Simulation summary

1. NaAgZnSiTe4 (I-4, no. 82): r²SCAN+D4 (remark: doubtful: it includes the strain energy of another functional's geometry) energy of mixing from Na2ZnSiTe4 and Ag2ZnSiTe4 in the I-4 structure 7.169 meV/atom